DFT-PBEsol predicts that ScPtGa (space group Pnma) (r2SCAN structure, axes b < a < c) has a resistivity–mean free path product for transport along a, constant-λ approximation of 9.47 ×10⁻¹⁶ Ω m², a ρ₀λ product along b (constant mean free path approximation) of 13.1 ×10⁻¹⁶ Ω m², a resistivity–mean free path product for transport along c, constant-λ approximation of 23.3 ×10⁻¹⁶ Ω m² and a resistivity scaling figure of merit ρλ (constant-λ approximation, from orientation-averaged σ) of 13.4 ×10⁻¹⁶ Ω m².
DFT-r2SCAN gives Ta solute at the Σ19(116)[1-10] symmetric tilt GB in bcc Mo (sitting substitutionally on Mo positions, solute excess counted as 1.63 solute atoms per nm²) a shortest Ta–Mo interatomic distance of 2.64 angstrom, a Ta solute Bader net charge of 0.76 e and a Δδn (normal expansion, relative to clean GB) of -0.01 angstrom.
ωB97M-V//ωB97X-D3(BJ) predicts that the gas-phase ion-pair formation e⁻ + Mo(iPr)F5 → Mo(iPr)F4⁺ (as loosely held pieces) + F⁻ + e⁻ (remark: not checked against measurements; a ground state's spin is unsure; DFT may falsely share the charge between the ion's pieces) has a thermochemical threshold at 0 K of 8.42 eV.
ωB97M(2)//PBE0-D3(BJ) gives the gas-phase reaction Mg(acac)2(CO) → Mg(acac)2 + CO (acac: acetylacetonato) (remark: not checked against measurements; a ligand is only loosely held) a bond dissociation enthalpy, ΔH_298 of 8.5 kJ/mol.
PBEsol on r2SCAN geometries predicts that vacancy-mediated Co diffusion in osmium (Os) (space group P63/mmc) (occupying the Os lattice site, associated with a missing Os atom) has a μ(Co) at the transition state of 0.0 μ_B.
rev-vdW-DF2 gives an adlayer of CH3 on the Al-terminated (110) surface of Al3Ta (A = 1.4 nm²) (remark: not checked against measurements; the surface itself rearranges; may be far too high, as forms that rebuild the surface were set aside) an average E_ads at 12.9 adsorbates/nm², negative for exothermic adsorption of -1.44 eV.
PBEsol ΔSCF on HSE06 geometries gives a Zr atom (bonded to 6 O at 2.04 to 2.25 Å; 2.3 Å from the defect's centre; 1.0 Å into the orthorhombic Hf0.5Zr0.5O2 from the interface) at an O vacancy (charge -1; spin moment 1 μB; 0.3 Å into the orthorhombic Hf0.5Zr0.5O2 from the interface) in a stack of orthorhombic Hf0.5Zr0.5O2(100) film on an amorphous SiO2 substrate (remark: atoms' shifts narrowly missed their lab check; one small model of the interface; the alloy is an ordered stand-in) an initial-state part of the Zr 3d shift (relative to the mean line inside the orthorhombic Hf0.5Zr0.5O2 without the defect) of -0.65 eV.
r2SCAN+rVV10 predicts that the reaction C6H11O* + H* → C6H12O at a full inhibitor layer of 3-hexyne (bound by hexyne + H* → C6H11*; 2.7 per nm²) on amorphous MoO3 with 4.1 × 10¹⁴ OH/cm² (model of Mo native oxide) (supercell area of 1.46 nm²) (remark: one patch of a glass that a learned potential made; the reference surface relaxed to a lower form) has a Bader charge of the reacting Mo atom at the transition state of 2.78 e and a Bader charge of the reacting H atom at the transition state of 0.64 e.
ωB97M-V without VV10//ωB97X-D3(BJ) predicts that gaseous TeH(SH) (name: hydrido(sulfanyl)tellurium) has a permanent dipole moment of 0.98 D.
DFT-r2SCAN predicts that the Cu vacancy (VCu) in Al1 Cu1 (space group C2/m) (multiplicity 2, point symmetry C_2h, lattice angle β = 125°) has a point-defect relaxation volume from a 100-site supercell calculation of -4.8 Å³.
DFT-r2SCAN predicts that an In atom (bonded to 6 O at 2.05 to 2.31 Å) in amorphous In-Ga-Zn-O (In:Ga:Zn = 2:2:1) (defect-free, melt-quenched sample 2) (remark: such values missed their lab check, which had only other elements; a learned potential made the glass) has a quadrupole coupling constant C_Q of ¹¹⁵In of 184 MHz and an electric field gradient asymmetry parameter of 0.78.
HSE06 on r2SCAN geometries predicts that a Zn atom (bonded to 4 O at 1.89 to 2.11 Å) in a-In-Zn-O (cation ratio In:Zn = 1:3) (defect-free, melt-quenched sample 2) (remark: such values missed their lab check; a learned potential made the glass) has a zinc-67 quadrupolar coupling C_Q of 28.1 MHz.
PBEsol ΔSCF on r2SCAN+rVV10 geometries predicts that a C atom (in C5H9N2, which has no bond to the surface; bonded to 3 H and N; one of 2 alike) of reacted 1,3-dimethylimidazol-2-ylidene (turned into C5H9N2 (with H from the slab, with no bond to the surface)) on (100)-oriented Si0.5Ge0.5 in the 2×1 dimer reconstruction with one chemisorbed H at every dimer atom (adsorption density 0.82 nm⁻²) (remark: not checked against measurements; one random arrangement of the alloy; other products may be lower) has a core-level C 1s binding-energy shift (relative to C bonded to 3 H and N in gaseous IMe) of -0.76 eV.
DFT-PBEsol predicts that Ruddlesden-Popper Sr3Hf2O7 ((001) film at 0% biaxial strain, space group Cmc21, the ideal Ruddlesden-Popper cell's axes a ≤ b) (remark: not checked against measurements) has an a of 4.080 angstrom, a unit-cell dimension b of 4.080 angstrom, a c-axis lattice constant of 20.754 angstrom, a V/Z of 172.76 Å³ and an average inter-octahedral bond angle at the shared anions of 158.2 deg.
PBE0-D3(BJ) gives gaseous Sn(SH)4 a dipole moment μ of 0.01 D, an E_HOMO of -7.66 eV, a calculated HOMO/LUMO gap, ΔEH-L of 5.58 eV, a ZPVE of 96.8 kJ/mol, a standard absolute molar entropy, 298 K of 432 J/(mol K) and a harmonic frequency of the mode with the highest IR intensity of 366 cm-1.
optB88-vdW//r2SCAN+rVV10 gives the reaction [C2F3O2]* + HfCp(NMe2)3 → NMe2* + [C2F3O2]Hf(C5H5)(NMe2)2* (HfCp(NMe2)3 = (cyclopentadienyl)tris(dimethylamido)hafnium) at a full inhibitor layer of CF3COOH (bound by CF3COOH → C2O2F3* + ½ H2; 6.1 per nm²) on bare copper(111) (supercell area of 1.48 nm²) (remark: not checked against measurements; a surface atom is drawn up, over an unknown barrier) a ΔE_rxn (separated reactants → adsorbed products) of -0.06 eV.